Computed values

Compound, Symmetry, Functional, Mean distance d_avg of the 6 nearest atoms from the Ba site [angstrom]
TaBiBa2O6, P21/c, r2SCAN, 2.878